- SnIrO4 (Cmmm): r2SCAN reflectivity (450 nm) 21 %, reflectivity (550 nm) 18 %, reflectivity (633 nm) 14 %, reflectivity (650 nm) 13 %
- ZrCoAl (Pnma): r2SCAN reflectivity (450 nm) 54 %, reflectivity (550 nm) 57 %, reflectivity (633 nm) 59 %, reflectivity (650 nm) 59 %
- Pd4CuIn (C2/m): r2SCAN reflectivity (450 nm) 51 %, reflectivity (550 nm) 57 %, reflectivity (633 nm) 60 %, reflectivity (650 nm) 61 %
- SrRu4Ge6 (I-42m): r2SCAN reflectivity (450 nm) 46 %, reflectivity (550 nm) 46 %, reflectivity (633 nm) 41 %, reflectivity (650 nm) 41 %
- Ni9AlSi2 (P4/mmm): r2SCAN reflectivity (450 nm) 64 %, reflectivity (550 nm) 67 %, reflectivity (633 nm) 68 %, reflectivity (650 nm) 69 %
- CdBi2 (Pnnm): r2SCAN+rVV10 reflectivity (450 nm) 58 %, reflectivity (550 nm) 66 %, reflectivity (633 nm) 67 %, reflectivity (650 nm) 67 %
- Sr2Zn3Ga (Cm): r2SCAN reflectivity (450 nm) 54 %, reflectivity (550 nm) 63 %, reflectivity (633 nm) 63 %, reflectivity (650 nm) 62 %
- YMgPd4Al2 (R-3m): r2SCAN reflectivity (450 nm) 44 %, reflectivity (550 nm) 56 %, reflectivity (633 nm) 76 %, reflectivity (650 nm) 79 %
- LaNi4As3 (P4/mmm): r2SCAN reflectivity (450 nm) 40 %, reflectivity (550 nm) 51 %, reflectivity (633 nm) 51 %, reflectivity (650 nm) 52 %
- YMgGa3 (I-4m2): r2SCAN reflectivity (450 nm) 52 %, reflectivity (550 nm) 60 %, reflectivity (633 nm) 58 %, reflectivity (650 nm) 58 %
- Cu3Ag5 (P4mm): r2SCAN reflectivity (450 nm) 62 %, reflectivity (550 nm) 79 %, reflectivity (633 nm) 90 %, reflectivity (650 nm) 91 %
- MgAg2Ga2 (C2/m): r2SCAN reflectivity (450 nm) 74 %, reflectivity (550 nm) 77 %, reflectivity (633 nm) 76 %, reflectivity (650 nm) 76 %
- In5Te (Cmmm): r2SCAN reflectivity (450 nm) 73 %, reflectivity (550 nm) 73 %, reflectivity (633 nm) 75 %, reflectivity (650 nm) 75 %
- TaMo3Se2S6 (Pmm2): r2SCAN+rVV10 reflectivity (450 nm) 45 %, reflectivity (550 nm) 38 %, reflectivity (633 nm) 35 %, reflectivity (650 nm) 35 %
- ScMgAu4Al2 (R-3m): r2SCAN reflectivity (450 nm) 61 %, reflectivity (550 nm) 64 %, reflectivity (633 nm) 69 %, reflectivity (650 nm) 70 %
- OsSi2 (C2/m): r2SCAN reflectivity (450 nm) 45 %, reflectivity (550 nm) 42 %, reflectivity (633 nm) 40 %, reflectivity (650 nm) 40 %
- Sc4AuSnO (Cmcm): r2SCAN reflectivity (450 nm) 43 %, reflectivity (550 nm) 47 %, reflectivity (633 nm) 50 %, reflectivity (650 nm) 49 %
- Ca2AuZn3Al4 (P-4m2): r2SCAN reflectivity (450 nm) 53 %, reflectivity (550 nm) 56 %, reflectivity (633 nm) 52 %, reflectivity (650 nm) 52 %
- Zr3TaC4 (Cmmm): r2SCAN reflectivity (450 nm) 40 %, reflectivity (550 nm) 40 %, reflectivity (633 nm) 37 %, reflectivity (650 nm) 36 %
- Si7C (P-43m): r2SCAN reflectivity (450 nm) 40 %, reflectivity (550 nm) 35 %, reflectivity (633 nm) 34 %, reflectivity (650 nm) 34 %
- Sc4AuZnC2 (P-6m2): r2SCAN reflectivity (450 nm) 48 %, reflectivity (550 nm) 50 %, reflectivity (633 nm) 47 %, reflectivity (650 nm) 45 %
- SrSc4Al5 (P4/mmm): r2SCAN reflectivity (450 nm) 58 %, reflectivity (550 nm) 60 %, reflectivity (633 nm) 57 %, reflectivity (650 nm) 58 %
- CoPd3In2Se6 (P-3m1): r2SCAN reflectivity (450 nm) 48 %, reflectivity (550 nm) 49 %, reflectivity (633 nm) 52 %, reflectivity (650 nm) 52 %
- Ti6FeSb2 (P-62m): r2SCAN reflectivity (450 nm) 49 %, reflectivity (550 nm) 50 %, reflectivity (633 nm) 53 %, reflectivity (650 nm) 54 %
- HfTa5Mo4 (P4/mmm): r2SCAN reflectivity (450 nm) 51 %, reflectivity (550 nm) 52 %, reflectivity (633 nm) 53 %, reflectivity (650 nm) 53 %
- CaAg3Al5 (Cmcm): r2SCAN reflectivity (450 nm) 65 %, reflectivity (550 nm) 63 %, reflectivity (633 nm) 64 %, reflectivity (650 nm) 64 %
- ordered SrIn1.5Ga0.5 (Cm): r2SCAN reflectivity (450 nm) 63 %, reflectivity (550 nm) 64 %, reflectivity (633 nm) 58 %, reflectivity (650 nm) 57 %
- BaMg2AuGa (I4mm): r2SCAN reflectivity (450 nm) 63 %, reflectivity (550 nm) 61 %, reflectivity (633 nm) 66 %, reflectivity (650 nm) 66 %
- MgFeIr4Ga2 (P4/mmm): r2SCAN reflectivity (450 nm) 51 %, reflectivity (550 nm) 51 %, reflectivity (633 nm) 50 %, reflectivity (650 nm) 51 %
- Tl2F5 (C2/c): r2SCAN reflectivity (450 nm) 3 %, reflectivity (550 nm) 0.0 %, reflectivity (633 nm) 21 %, reflectivity (650 nm) 29 %
- Ba3RhAu (P21/m): r2SCAN reflectivity (450 nm) 42 %, reflectivity (550 nm) 45 %, reflectivity (633 nm) 43 %, reflectivity (650 nm) 43 %
- Cr2FeIr (Immm): r2SCAN reflectivity (450 nm) 61 %, reflectivity (550 nm) 62 %, reflectivity (633 nm) 58 %, reflectivity (650 nm) 58 %